DFT results

Within VASP (PBEsol, Makov-Payne), La–VO pair (threefold O site) in HfO2 at Δμ(O) = −3 eV is found to have a first-electron trap depth of 1.32 eV, a lattice relaxation energy for the first electron of 0.913 eV, a defect correlation energy U of 0.837 eV and a binding energy (BE) of 1.05 eV.